Computed values

Formula	Case	Theory	Remark	Result
initially bare amorphous HfO2, after adsorbing 7.5 HCl per nm²	1.20 nm² cell	HSE06//r2SCAN+rVV10	a rebuilt layer, which a real surface needn't reach; one patch of a glass that a learned potential made	highest occupied level of the slab's upper half (relative to vacuum) -8.81 eV; lowest unoccupied level of the slab's upper half (relative to vacuum) -3.45 eV
a-GaZnO (Ga:Zn = 2:1)	O atom (bonded to 2 Ga and 1 Zn; 3.83 Å from the defect) at interstitial H (charge +1; as a hydroxyl; nearest metals Zn at 2.4 Å, Zn at 2.5 Å, Ga at 2.6 Å, Zn at 2.7 Å and Ga at 3.0 Å)	LAK on r2SCAN geometries	such values missed their lab check; a learned potential made the glass; includes a lasting rearrangement of the glass	quadrupole coupling C_Q of ¹⁷O 4.54 MHz